Simulation summary

Q: What does DFT (r2SCAN) give for hexagonal Sc2Os3Al [No. 194]?
A: The ratio of the density of states at the Fermi level to its mean on the fuller side is 0.98 and the mean density of states on the fuller side is 0.89 per eV per atom.